Simulation summary

SnHgSe2, sheet | SevenNet-l3i5 (machine-learned potential) | formation enthalpy: -0.20 eV per atom
ordered Si0.5Ge0.125Sn0.375 (space group Cm) | r2SCAN+rVV10 | formation enthalpy: 0.15 eV per atom
AsMnSe3 (space group C2/m) | rev-vdW-DF2 | formation enthalpy: -0.22 eV per atom
MgPbS2 (space group R3m) | GGA-PBE | formation enthalpy: -0.86 eV per atom
TlSe-type In0.5Ga0.5Se | LDA (remark: doubtful: it includes the strain energy of another functional's geometry) | formation enthalpy: -0.44 eV per atom
Hf3Ru2N5 (space group Immm) | SevenNet-l3i5 (machine-learned potential) | formation enthalpy: -0.91 eV per atom
ordered WS1.5Se0.5 (space group P-3m1), 5% unlike-species pairs, P-3m1 ordering | SevenNet-l3i5 (machine-learned potential) (remark: doubtful: it includes the strain energy of another functional's geometry) | formation enthalpy: -0.75 eV per atom
ZnSiN2 (space group P3m1) | GGA-PBE (remark: doubtful) | formation enthalpy: -0.41 eV per atom
ordered W0.5Mo0.5SeTe (space group P3m1) | PBE+D3(BJ) | formation enthalpy: -0.37 eV per atom
SnHgS2 (space group R3m) | GGA-PBE (remark: doubtful: it includes the strain energy of another functional's geometry) | formation enthalpy: -0.32 eV per atom
Y2InP3 (space group P-6m2) | PET-OMAD-S (machine-learned potential) | formation enthalpy: -0.94 eV per atom
PtNiSi (space group I-4m2) | PET-OMat-S (machine-learned potential) (remark: doubtful) | formation enthalpy: -0.60 eV per atom